Calculated properties

compound & case & functional & remark & NQCC C_Q for Ga-71 [MHz] \\
\hline
a-In-Ga-O (cation ratio In:Ga = 1:5) & Ga atom (bonded to 5 O; 3.80 Å from the defect) at interstitial H (charge -1; as a hydroxyl; nearest metals Ga at 2.6 Å, In at 2.7 Å, Ga at 2.8 Å, Ga at 2.9 Å and Ga at 3.2 Å) & HSE06 on r2SCAN geometries & such values missed their lab check; a learned potential made the glass; metals trap two of the electrons, and in HSE06 such forms are almost never as stable as charge +1; includes a lasting rearrangement of the glass & -9.9 \\